DFT results

Compound  Case  Functional  Mean bond length from Cu to the ligand's alcohol O [Å]  d_av(Cu–O_carboxyl) [angstrom]  Mean copper–oxygen distance for inner-sphere water ligands [angstrom]  n_HB donated to outer-shell waters  Number of H-bonds accepted by the solute from the outer waters
[Cu(C4H3O6)(H2O)3]⁻ dissolved in water  square pyramidal, doublet, ligand bound by 1 alcohol O and 1 carboxyl O, protonated at alcohol O; ligand, in any protonation state: L-tartrate  B3LYP-D4/C-PCM with 12 explicit outer waters  1.941  1.959  2.153  6  10